Simulation summary

We ran r2SCAN+rVV10 on K4Na4W7MoO24 (P4mm, #99) and found that its shear modulus is 123 GPa and its modulus of elasticity is 309 GPa.

We ran DFT-r2SCAN on interstitial magnesium in MnP-type IrSi (Pnma, #62) and found that its insertion voltage for a single Mg atom is -0.90 V, its V(host + one Mg atom) − V(host) is 22.2 Å³ and its change in total magnetic moment of the cell on adding one Mg atom is 0.00 Bohr magnetons.